When Cl4 F2 Lu1 Y1 (space group C2) is calculated with rev-vdW-DF2, the E_form is -3.05 eV/atom.
When Pt2 Rh1 Sn2 (space group P-3m1) is calculated with DFT-HSE06, the E_form is -0.47 eV/atom.
When CaC4O4 (space group I41/amd) is calculated with BEEF-vdW, the E_form is -1.27 eV/atom.
We ran DFT (LDA) on Se1 Sn1 Te3 Zn3 (space group P4/mmm) (remark: doubtful: it includes the strain energy of another functional's geometry) and found that its E_form is -0.16 eV/atom.
We ran TPSS on As1 B4 Sb3 (space group R3m) (remark: doubtful: it includes the strain energy of another functional's geometry) and found that its E_form is 0.34 eV/atom.
When Ca1 K1 P1 (space group P4/nmm) is calculated with PET-MAD-S 1.6 (machine-learned potential), the E_form is -0.98 eV/atom.
We ran r2SCAN+SOC on HfZr5As8 (space group I-4) and found that its E_form is -1.05 eV/atom.
When Al4N2PAs (space group Cm) is calculated with optPBE-vdW, the E_form is -0.70 eV/atom.
We ran DFT-PBEsol on B3 Ni1 Pt2 (space group C2/m) and found that its E_form is -0.18 eV/atom.
We ran rVV10 on HfCl2Br2 (space group P2/c) and found that its E_form is -1.86 eV/atom.
We ran DFT-r2SCAN on N1 Sc2 Sn2 Y2 (space group I4/mmm) and found that its E_form is -1.27 eV/atom.
We ran MS-B86bl on Al1 Sr5 (space group R32) (remark: doubtful: it includes the strain energy of another functional's geometry) and found that its E_form is 0.17 eV/atom.